DFT results

r2SCAN meta-GGA predicts that Ir6CuGa5 (Cmmm) has an Ir 5d orbital occupancy per atom of 8.1, a centre of gravity of the occupied Ir 5d states with respect to the Fermi energy of -3.26 eV, a Cu 3d orbital occupancy per atom of 9.7, a centre of gravity of the occupied Cu 3d states with respect to the Fermi energy of -2.60 eV, a Ga 4s orbital occupancy per atom of 1.0 and a centre of gravity of the occupied Ga 4s states with respect to the Fermi energy of -8.46 eV.
r2SCAN meta-GGA gives Ti2V2Zn (I4/mmm, tetragonal) a Ti 3d orbital occupancy per atom of 3.0, a centre of gravity of the occupied Ti 3d states with respect to the Fermi energy of -1.40 eV, a V 3d orbital occupancy per atom of 4.0, a centre of gravity of the occupied V 3d states with respect to the Fermi energy of -1.53 eV, a Zn 3d orbital occupancy per atom of 9.9 and a centre of gravity of the occupied Zn 3d states with respect to the Fermi energy of -7.19 eV.
r2SCAN meta-GGA gives MgInCr4Se8 (F-43m, cubic) an In 5s orbital occupancy per atom of 1.1, a centre of gravity of the occupied In 5s states with respect to the Fermi energy of -7.07 eV, an In 5p orbital occupancy per atom of 1.5, a Cr 3d orbital occupancy per atom of 4.7, a centre of gravity of the occupied Cr 3d states with respect to the Fermi energy of -3.02 eV and a Se 4p orbital occupancy per atom of 4.7.
r2SCAN+rVV10 gives C28H36N12 (P-1, triclinic) a C 2p orbital occupancy per atom of 2.7, an occupied C 2p band centre relative to the VBM of -5.57 eV, a H 1s orbital occupancy per atom of 0.7, an occupied H 1s band centre relative to the VBM of -5.84 eV, a N 2p orbital occupancy per atom of 3.3 and an occupied N 2p band centre relative to the VBM of -4.07 eV.
r2SCAN meta-GGA gives K2PbZr3O8 (R3m, rhombohedral) a Zr 4d orbital occupancy per atom of 1.8, an occupied Zr 4d band centre relative to the VBM of -2.99 eV, an O 2p orbital occupancy per atom of 5.0 and an occupied O 2p band centre relative to the VBM of -2.05 eV.
r2SCAN+rVV10 gives PtAuInTe3 (Cmcm, orthorhombic) a Pt 5d orbital occupancy per atom of 8.9, a centre of gravity of the occupied Pt 5d states with respect to the Fermi energy of -3.68 eV, an Au 5d orbital occupancy per atom of 9.6, a centre of gravity of the occupied Au 5d states with respect to the Fermi energy of -4.81 eV, an In 5s orbital occupancy per atom of 1.5 and a centre of gravity of the occupied In 5s states with respect to the Fermi energy of -5.05 eV.
r2SCAN meta-GGA predicts that HfMn4Ga (F-43m) has a Hf 5d orbital occupancy per atom of 3.2, a centre of gravity of the occupied Hf 5d states with respect to the Fermi energy of -2.30 eV, a Mn 3d orbital occupancy per atom of 5.8, a centre of gravity of the occupied Mn 3d states with respect to the Fermi energy of -2.34 eV, a Ga 4s orbital occupancy per atom of 1.2 and a centre of gravity of the occupied Ga 4s states with respect to the Fermi energy of -7.25 eV.
r2SCAN+rVV10 predicts that C8H7N3OS (P2_1/c, monoclinic) has a C 2p orbital occupancy per atom of 2.5, an occupied C 2p band centre relative to the VBM of -5.65 eV, a H 1s orbital occupancy per atom of 0.6, an occupied H 1s band centre relative to the VBM of -5.90 eV, an O 2p orbital occupancy per atom of 4.6 and an occupied O 2p band centre relative to the VBM of -3.78 eV.
r2SCAN meta-GGA gives Ca2InN (R-3m, rhombohedral) an In 5s orbital occupancy per atom of 1.5, a centre of gravity of the occupied In 5s states with respect to the Fermi energy of -4.78 eV, an In 5p orbital occupancy per atom of 2.1, a centre of gravity of the occupied In 5p states with respect to the Fermi energy of -1.76 eV, a N 2p orbital occupancy per atom of 4.9 and a centre of gravity of the occupied N 2p states with respect to the Fermi energy of -1.52 eV.
r2SCAN+rVV10 gives Al2SbP (I-42d, tetragonal) an Al 3p orbital occupancy per atom of 1.8, a Sb 5s orbital occupancy per atom of 1.4, an occupied Sb 5s band centre relative to the VBM of -9.07 eV, a Sb 5p orbital occupancy per atom of 3.7, an occupied Sb 5p band centre relative to the VBM of -2.16 eV and a P 3p orbital occupancy per atom of 4.0.
r2SCAN meta-GGA predicts that Ta2Te4O13 (P-1, triclinic) has an O 2p orbital occupancy per atom of 5.0 and an occupied O 2p band centre relative to the VBM of -2.85 eV.
r2SCAN meta-GGA predicts that TaNiB (P2_1/m, monoclinic) has a Ta 5d orbital occupancy per atom of 3.9, a centre of gravity of the occupied Ta 5d states with respect to the Fermi energy of -3.52 eV, a Ni 3d orbital occupancy per atom of 8.7, a centre of gravity of the occupied Ni 3d states with respect to the Fermi energy of -2.95 eV, a B 2p orbital occupancy per atom of 2.8 and a centre of gravity of the occupied B 2p states with respect to the Fermi energy of -4.08 eV.
r2SCAN+rVV10 predicts that 1T-PtTe2 has a Pt 5d orbital occupancy per atom of 8.8, a centre of gravity of the occupied Pt 5d states with respect to the Fermi energy of -4.34 eV, a Te 5s orbital occupancy per atom of 1.9, a centre of gravity of the occupied Te 5s states with respect to the Fermi energy of -12.08 eV, a Te 5p orbital occupancy per atom of 4.1 and a centre of gravity of the occupied Te 5p states with respect to the Fermi energy of -3.95 eV.
r2SCAN meta-GGA gives Ti4C3P (P63/mmc) a Ti 3d orbital occupancy per atom of 2.8, a C 2p orbital occupancy per atom of 3.4, a centre of gravity of the occupied C 2p states with respect to the Fermi energy of -3.29 eV, a P 3p orbital occupancy per atom of 3.8 and a centre of gravity of the occupied P 3p states with respect to the Fermi energy of -3.57 eV.
r2SCAN meta-GGA predicts that FrAgGeO3 (C2/m, monoclinic) has an Ag 4d orbital occupancy per atom of 9.7, an occupied Ag 4d band centre relative to the VBM of -2.76 eV, a Ge 4s orbital occupancy per atom of 0.6, an occupied Ge 4s band centre relative to the VBM of -7.41 eV, a Ge 4p orbital occupancy per atom of 1.0 and an occupied Ge 4p band centre relative to the VBM of -4.49 eV.
r2SCAN meta-GGA gives Mn4ZnInN2 (P-6m2, hexagonal) a Mn 3d orbital occupancy per atom of 5.4, a centre of gravity of the occupied Mn 3d states with respect to the Fermi energy of -3.39 eV, a Zn 3d orbital occupancy per atom of 10, a centre of gravity of the occupied Zn 3d states with respect to the Fermi energy of -7.42 eV, an In 5s orbital occupancy per atom of 1.2 and a centre of gravity of the occupied In 5s states with respect to the Fermi energy of -6.09 eV.